First-principles data

| crystal | space group | case | theory | remark | result |
|---|---|---|---|---|---|
| CoPtCu4Al | Pm | - | HSE06 | doubtful: the cell isn't fully relaxed | calculated band gap 0.00 eV |
| La2Ni4AuSb3 | P-4m2 | - | vdW-DF-C09 | - | density of states within about 0.4 eV of the Fermi level 0.614 states/eV per atom |
| YRhAl$_{4}$Ge$_{2}$ | R-3m, #166 | (11-20)-oriented surface, 8.2 Å thick | r2SCAN | - | density of states within about 0.2 eV of the Fermi level 0.356 states/eV per atom |
| Y2Nb2C3 | C2/m | - | r2SCAN | - | density of states within about 0.2 eV of the Fermi level 0.436 states/eV per atom |